A (0001)-oriented film of Co (≈8-Å-thick layer) was studied in GGA-PBEsol, where its E$_{vac}$ − E$_F$ equals 5.09 eV.

Mn6AlGaC2 (Fm-3m) was studied in r²SCAN, where its largest single-site spin moment (m$_{max}$) equals 3.327 μB.

Within SevenNet-l3i5+D3(BJ) (machine-learned potential), a neutral vacant Al site in In$_2$GaAlSb$_4$ (No. 1) (32-atom supercell, elemental reference states) is found to have a defect formation energy of 0.96 eV.

Within HSE06@PBE, an isolated sheet of Ga$_6$Se$_5$S (remark: doubtful) is found to have a CBM depth below vacuum of 3.44 eV.

Within PW91, TiAu$_2$ (No. 139) is found to have a net magnetization of 0.11 μB/atom.

An O-for-N substitution in VWN$_2$ (No. 187) (5.56% O substitution) was studied in SCAN, where its D(E) averaged from about 0.4 eV below to about 0.4 eV above E$_F$ equals 0.501 states/eV per atom.

Within TASK, a neutral vacant Sn site in Sn$_2$GeSiO$_8$ (No. 65) (cell size N$_{atoms}$ = 24) is found to have a largest single-site spin moment (m$_{max}$) of 0.560 μB.

Within optB88-vdW, an isolated sheet of rhombohedral Sb$_2$Se$_3$ (No. 166) (1 ML) (remark: doubtful: it includes the strain energy of another functional's geometry) is found to have a formation enthalpy of -0.20 eV per atom.